dimerized Si(100) slab (2×1 reconstruction, one terminal H per dimer atom), band of the O-C stretch of CH3 bonded to O (mixed with the Si-O stretch of O bonded to C and Si; 2 modes per cell) at the reacting site after the step Si-H* + SiPh(OMe)3 → Si-SiPh(OMe)2* + MeOH, 1.2 nm² cell
functional: r2SCAN+rVV10
remark: the product may have lower forms
harmonic freq. (intensity-weighted avg.): 1092 cm-1

cubic Sc2O3 in Ia-3, Zr on Sc's site next to interstitial H, charge 0, C1 symmetry, local vibrational mode: the 2nd highest of 3
functional: PBEsol at r2SCAN's lattice
harmonic mode frequency ω (80-site supercell, Brillouin zone sampled at one point): 1238 cm-1

amorphous InGaZnO4 with 6.9 OH/nm², band of the wag of SiH2 bonded to two O (mixed with the antisymmetric Si-O stretch of O bonded to Ga and Si; one mode per cell) at the reacting site after the step O-H* + O-SiH3* → (O)2SiH2* + H2 (earlier: SiH3(NiPr2) binds at O-H and loses NiPr2 as HNiPr2), 1.2 nm² cell
functional: GGA-PBEsol
remark: such values missed their lab check in r2SCAN+rVV10; one small patch, and a learned potential made the glass; the product may have lower forms
wave number (harmonic): 890 cm-1

β-Si3N4(0001) surface terminated with 6.0 NH2 and 6.0 NH per nm², band of the rock of NH2 bonded to Si (mixed with the Si-N stretch of NH2 bonded to Si; motion of the slab's own bonds; the lower in wavenumber of 2 such; one mode per cell) at the reacting site after the step N-H* + HfBr4 → N-HfBr3* + HBr, 1.5 nm² cell
functional: GGA-PBEsol
remark: such values missed their lab check in r2SCAN+rVV10; the product may have lower forms; less sure, as it couples to atoms that were held
wave number (harmonic): 801 cm-1

amorphous SiO2 with 4.1 OH/nm², band of the rock of CH3 bonded to C (mixed with the C-C stretch of CH2 bonded to C and Si; wag of CH2 bonded to C and Si; one mode per cell) at the reacting site after the step O-H* + Si(nPr)Cl3 → O-Si(nPr)Cl2* + HCl, 1.5 nm² cell
functional: GGA-PBEsol
remark: such values missed their lab check in r2SCAN+rVV10; one small patch, and a learned potential made the glass; the product may have lower forms
wave number (harmonic): 1056 cm-1

clean Ru(0001), band of the rock of CH2 bonded to C and two Ru (the 3rd highest in wavenumber of 3 such; one mode per cell) at the reacting site after the step Et* → CH2=CH2* + H* (earlier: Et is adsorbed alone), 1.0 nm² cell
functional: GGA-PBEsol
remark: such values missed their lab check in r2SCAN+rVV10; the product may have lower forms
wave number (harmonic): 672 cm-1

clean Ir(111), band of the rock of CH2 bonded to C and Zn (mixed with the rock of CH3 bonded to C; one mode per cell) at the reacting site after the step ZnEt2 → ZnEt* + Et*, 1.0 nm² cell
functional: r2SCAN+rVV10
remark: such values missed their lab check in r2SCAN+rVV10; noisy force constants; the product may have lower forms
wave number (harmonic): 612 cm-1
ω_harm (D in place of H): 463 cm-1

AlN, complex formed by an interstitial H atom and a Zr dopant on an Al site, charge -1, Cs symmetry, local vibrational mode: the highest of 3, mainly a stretch of Zr-H
functional: RPBE at r2SCAN's lattice
wave number within the harmonic approximation: 1828 cm-1

hydroxylated α-Al2O3(0001) (15.3 bridging OH/nm²), band of the Al-O stretch of OH bonded to two Al and Hf (mixed with the Hf-O stretch of OH bonded to Hf; one mode per cell) at the reacting site after the step O-HfCl3* + H2O → O-HfCl2(OH)* + HCl (earlier: HfCl4 binds at O-H and loses Cl as HCl), 1.4 nm² cell
functional: rev-vdW-DF2
remark: such values missed their lab check in r2SCAN+rVV10; the product may have lower forms; less sure, as it couples to atoms that were held
wave number (harmonic): 636 cm-1

MgO, complex formed by an interstitial H atom and a Ga dopant on a Mg site, charge 0, C3v symmetry, local vibrational mode: the highest of 2, mainly a stretch of Ga-H
functional: PBEsol at r2SCAN's lattice
wave number within the harmonic approximation: 2252 cm-1

hydroxylated monoclinic HfO2(001), with 7.6 bridging OH per nm², band of the antisymmetric Hf-O stretch of OH bonded to two Hf (mixed with the antisymmetric Hf-O stretch of O bonded to two Hf and Mo; 2 modes per cell) at the reacting site before the step O-H* + O-MoO2Cl* → (O)2MoO2* + HCl (earlier: MoO2Cl2 binds at O-H and loses Cl as HCl), 1.1 nm² cell
functional: GGA-PBEsol
remark: such values missed their lab check in r2SCAN+rVV10; less sure, as it couples to atoms that were held
harmonic freq. (intensity-weighted avg.): 522 cm-1

clean Mo(110), band of the C-H stretch of CH2 bonded to C and two Mo (the higher in wavenumber of 2 such; one mode per cell) at the reacting site after the step Et* → CH2=CH2* + H* (earlier: Et is adsorbed alone), 1.1 nm² cell
functional: r2SCAN+rVV10
remark: such values missed their lab check in r2SCAN+rVV10; the product may have lower forms
wave number (harmonic): 3086 cm-1
anharmonic wavenumber estimated from a Morse potential: 2952 cm-1
ω_harm (D in place of H): 2271 cm-1

Ge, complex formed by substitutional N and substitutional C, at the measured lattice, charge 0, C3v symmetry, local vibrational mode: the highest of 3, 2-fold degenerate
functional: HSE06 hybrid DFT
remark: the cell may be too small
harmonic mode frequency ω (64-site supercell, Brillouin zone sampled at one point): 652 cm-1

hexagonal La2O3 in P-3m1, interstitial H, charge -1, D3d symmetry, local vibrational mode: the 3rd highest of 3, mostly of atoms other than the defect's H
functional: r2SCAN meta-GGA
remark: its lab check passed, but had no case like this; may lie within the host's longitudinal optical band
wave number within the harmonic approximation: 562 cm-1
harmonic mode frequency ω (70-site supercell, Brillouin zone sampled at one point): 570 cm-1

ordered Hf0.5Zr0.5O2 in Pc, No. 7, complex formed by a N dopant on an O site and a Ga dopant on a Hf site, polar orthorhombic phase, Hf and Zr in alternate (001) planes, charge +3, at a 3-fold site of O, C1 symmetry, local vibrational mode: the 2nd highest of 2 found about its light atoms, an asymmetric O-N-O stretch
functional: r2SCAN meta-GGA
remark: its lab check passed, but had no case like this; further local modes may be missing
wave number within the harmonic approximation: 986 cm-1
localised-mode wavenumber in the harmonic approximation for ¹⁵N rather than ¹⁴N on the defect's N site: 966 cm-1
harmonic vibrational frequency with ¹⁸O substituted for ¹⁶O at an O site 1.36 Å from the defect N atom: 972 cm-1